Calculated properties

| crystal | space group | system | method | remark | result |
|---|---|---|---|---|---|
| MoSi2 | I4/mmm, #139 | C11b phase, hydrostatic tensile loading | RPBE | - | hydrostatic tensile stress (at 0.8% mean linear strain) 4.47 GPa; hydrostatic tensile stress (at 2% mean linear strain) 10.3 GPa; hydrostatic tensile stress (at 4% mean linear strain) 17.8 GPa; hydrostatic tensile stress (at 6% mean linear strain) 23.1 GPa; hydrostatic tensile stress (at 8% mean linear strain) 26.7 GPa; hydrostatic tensile stress (at 10% mean linear strain) 28.9 GPa |
| amorphous In-Zn mixed oxide with a molar In-to-Zn ratio of 1:3 | - | Zn atom (neighbours O at 1.93, 1.95 and 1.97 Å; H at 1.61 Å; nearest metal Zn at 2.60 Å; 1.61 Å from the defect) at interstitial H (charge -1; as H on metal; nearest metals Zn at 1.6 Å, Zn at 1.9 Å, In at 2.7 Å, Zn at 2.9 Å and Zn at 2.9 Å) | r2SCAN ΔSCF | not checked against measurements; a learned potential made the glass; usually not the lowest form at this charge; includes a lasting rearrangement of the glass; without the cell's charged background, about 0.2 eV higher per unit of positive charge | core-level Zn 2p binding-energy shift (relative to its element's mean in the defect-free film) 0.09 eV |
| multilayer WSe2 (N = 5) with layer sequence AbA BcB AbA CaC AcA | - | site letters run upward through the stack, cations lowercase and anions uppercase | r2SCAN+rVV10 | not checked against measurements | valence band maximum relative to the vacuum above (at Γ) -5.009 eV; share of the valence band maximum on layer 1 from the bottom 10 %; share of the valence band maximum on layer 2 from the bottom 41 %; share of the valence band maximum on layer 3 from the bottom 35 %; share of the valence band maximum on layer 4 from the bottom 12 %; share of the valence band maximum on layer 5 from the bottom 2 % |
| one oxygen atom on free-standing single-layer hexagonal BN containing a single boron vacancy | - | - | rev-vdW-DF2 on r2SCAN+rVV10 geometries | barely checked against measurements | binding energy (at its deepest site, against the free atom, positive if bound) 5.70 eV; energy relative to ½ O2 (at its deepest site) -2.63 eV; energy relative to an adatom on the pristine sheet (at its deepest site) -3.76 eV |